strontium tetrafluoroberyllate (space group P2_1/c, #14), p-type conduction by r2SCAN+SOC (remark: The holes are so heavy that they may hop rather than move in bands, which the calculation assumes) => Seebeck coefficient at 600 K (doping 1e+18 per cm³) 860 μV/K, Seebeck coefficient at 600 K (doping 1e+19 per cm³) 661 μV/K, Seebeck coefficient at 600 K (doping 1e+20 per cm³) 463 μV/K, Seebeck coefficient at 600 K (doping 1e+21 per cm³) 265 μV/K